With LAK with a full core hole on r²SCAN geometries, we obtain for an O atom (neighbours Ga at 1.88 Å (which has 5 O), Ga at 1.90 Å (4 O), Ga at 1.92 Å (4 O)) in amorphous In-Ga mixed oxide with a molar In-to-Ga ratio of 1:2 (defect-free quenched configuration #4, spectral broadening 1 eV, measured ZnO peak used as the energy calibration standard) (remark: not checked against measurements; a learned potential made the glass) a peak cross-section of the O K-edge absorption (1st of 3 peaks) of 1.26 Mb, a peak cross-section of the O K-edge absorption (2nd of 3 peaks) of 0.72 Mb and a peak cross-section of the O K-edge absorption (3rd of 3 peaks) of 0.37 Mb. With DFT (r2SCAN), we obtain for the complex formed by a sodium-for-magnesium substitution and a scandium-for-magnesium substitution in MgO (Fm-3m) (charge 0, atom: O with 4 Mg at 2.03 to 2.14 Å, 1 Sc at 2.08 Å and 1 Na at 2.24 Å, 2.1 Å from the defect) a Bader charge of O (ground state) of -1.58 e and a change in the Bader charge of O (from the perfect crystal) of 0.09 e. With RPBE//rev-vdW-DF2, we obtain for the dissociation of adsorbed HCOOH into adsorbed HCOO and H on CO-precovered Ir(111) (3.9 CO per nm²) (A = 1.03 nm²) (remark: not checked against measurements) a reaction energy (each species adsorbed separately) of -0.24 eV. Calculations on Cl on C's site next to Ti on Si's site in 4H-SiC (P63mc) (4H polytype, charge 0, spin 1/2, on the quasi-cubic site of C and the quasi-cubic site of Si, about Cs symmetry, nucleus: Si with 4 C at 1.83 to 1.90 Å, 3.23 Å from the atom with the most spin, mean of 2 alike) with r²SCAN on HSE06 geometries (remark: the ground state is unsure) yield a net spin on the atom (in its Voronoi cell) of 0.007 electrons. Calculations on gaseous ScCl3(PMe3) (name: trichloro(trimethylphosphine)scandium) with G0W0@ωB97X-D3(BJ)//ωB97X-D3(BJ) (remark: not checked against measurements) yield a binding energy of occupied level 13 (counted from the highest, with levels of like energy grouped) of 23.6 eV, a binding energy of occupied level 14 (counted from the highest, with levels of like energy grouped) of 25.3 eV and a binding energy of occupied level 15 (counted from the highest, with levels of like energy grouped) of 39.2 eV. Calculations on the complex formed by a silicon-for-hafnium substitution and an oxygen self-interstitial in o-HfO2 (Pca2_1) (charge -2, at a 3-fold site of O, C1 symmetry, atom: the defect's Si, with 4 O as neighbours) with DFT (r2SCAN) yield a single-atom (Einstein) wavenumber (stiffest axis, with all other atoms held) of 586 cm-1, a single-atom (Einstein) wavenumber (middle axis, with all other atoms held) of 582 cm-1 and a single-atom (Einstein) wavenumber (softest axis, with all other atoms held) of 542 cm-1. With DFT (r2SCAN), we obtain for an O atom (bonded to 3 In and 1 Zn; 3.98 Å from the defect) at interstitial H (charge +1; as a hydroxyl; nearest metals Ga at 2.5 Å, In at 2.6 Å, In at 2.8 Å, In at 3.1 Å and In at 3.3 Å) in amorphous In-Ga-Zn-O (In:Ga:Zn = 3:2:1) (remark: such values missed their lab check; a learned potential made the glass) a quadrupole coupling C_Q of ¹⁷O of -2.38 MHz and a field-gradient asymmetry η of 0.56. With r²SCAN+rVV10, we obtain for an MFM capacitor at 0 V (ferroelectric: tetragonal P4mm KNbO3 (001), both electrodes: Fe (001)) (17 cation planes thick, ending in NbO2, bcc Fe strained to fit the film, abrupt single-domain model, at the interface that the polarization points toward) (remark: not checked against measurements) a distance from the film's outermost cations to the electrode's first plane of 1.90 Å, a buckling of the electrode's first plane of 0.00 Å, a Bader charge of the nearer half of the electrode of 1.98 e/nm², a mean magnetic moment in the electrode's first plane of 2.81 μB, a mean Bader charge of the film's outermost O of -1.23 e and a greatest height of the film's O beyond its outermost cations of -0.05 Å.